Computed values

- CuZnSn2O6 (space group R3): SevenNet-l3i5 (machine-learned potential) V/N 11.8 Å³/atom
- rhombohedral InAg2Sb (indium silver antimonide) (space group R-3m): PET-OMat-S (machine-learned potential) (remark: doubtful: it relaxed to a cell whose proportions differ from the given one's by over 8%) V/N 22.8 Å³/atom
- tetragonal intermetallic Nb2WZn (space group P4/mmm): HSE06 V/N 16.5 Å³/atom
- tetragonal SrScAs (strontium scandium arsenide) (space group P4/nmm): r2SCAN V/N 29.7 Å³/atom
- orthorhombic LiInSSe (space group I212121): HSE06 V/N 24.5 Å³/atom
- rhombohedral Ga5Al2SbAs6 (space group R3m): PBEsol V/N 23.5 Å³/atom
- Y4AsP2Te (space group Cmmm): MACE-MPA-0 (machine-learned potential) V/N 24.9 Å³/atom
- GaAlB2P4 (space group Pm): MACE-MPA-0 (machine-learned potential) V/N 15.9 Å³/atom
- rhombohedral Na3Ag3Sb2 (sodium silver antimonide) (space group R-3m): r2SCAN V/N 25.8 Å³/atom
- rhombohedral GaAl3BAs5 (space group R3m): r2SCAN V/N 21.1 Å³/atom
- RhCo7 (space group Fm-3m): PBEsol V/N 10.9 Å³/atom
- monoclinic Sn3S4Se2 (space group Cm): rVV10 V/N 24.8 Å³/atom
- MgGaPO (space group Pca21): r2SCAN V/N 16.0 Å³/atom
- tetragonal intermetallic Zr2PdBi3 (space group P-4m2): PBEsol V/N 23.5 Å³/atom
- CGe12Si3 (space group P3m1): HSE06 V/N 21.0 Å³/atom
- SbB3O6 (space group C2): r2SCAN V/N 11.0 Å³/atom